DFT results

formula & symmetry & theory & remark & formation energy per atom [eV/atom] \\
\hline
Mg6Ga5N & R-3c & PET-OMat-S (machine-learned potential) & - & -0.2 \\
Ti3Zr2N5 & Immm & r2SCAN meta-GGA & - & -1.9 \\
GaPt2Y & P63/mmc & HSE06 hybrid DFT & doubtful: it includes the strain energy of another functional's geometry & -1.2 \\
Ag3K3SbAs & R3m & GGA-PBEsol & - & -0.3 \\
AuNa3O2 & P42/mnm & GGA-PBEsol & - & -1.1 \\
SrPtZn & P-62m & PET-OMat-S (machine-learned potential) & - & -0.7 \\
CuCo2NbTa2 & I4/mmm & GGA-PBEsol & - & 0.0 \\
Ti2ZrHfO8 & I-4 & GGA-PBEsol & - & -3.4 \\